Simulation summary

Calculations on Fe4B3 (space group C2/c) (+3% shear strain between [001] and [010]) with MACE-MPA-0 (machine-learned potential) yield an elastic strain energy of 3.047 meV atom⁻¹ and a shear stress τ of 3.823 GPa.

With MACE-MPA-0 (machine-learned potential), we obtain for W$_{2}$Hf$_{2}$N$_{3}$ (space group #44) (under biaxial strain of -1% in the (010) plane) a V/N of 12.0 Å³ per atom.